Simulation summary

According to r2SCAN meta-GGA, HfZr2N in Immm has a total magnetic moment per atom of 0.0 Bohr magnetons per atom.

At the r2SCAN+U level, Cu2 Fe1 Na3 O6 in C2/m shows a crystallographic density D_x of 4.46 g cm⁻³ and an energy relative to competing phases of 55 meV per atom.

At the r2SCAN+rVV10 level, PbSe2 in R-3m shows a crystallographic density D_x of 7.67 g cm⁻³, an energy relative to competing phases of 299 meV per atom, a cohesion energy of 2.98 eV/atom and a N(E_F) of 0.52 per eV per atom.

At the r2SCAN meta-GGA level, the (10-12) face of Mg1 Ru6 Zr5 in P-3m1 shows a work function φ of 3.8 eV.